Simulation summary

TiFe in Pm-3m, Be at infinite dilution
functional: DFT-r2SCAN
heat of solution of beryllium on the iron sublattice: -0.23 eV
Fe-site substitutional solution enthalpy of Be at solute saturation: 0.15 eV
change in supercell volume on replacing one iron atom with beryllium: 0.2 Å^3
Be–vacancy binding energy for Be on the Fe site: -0.08 eV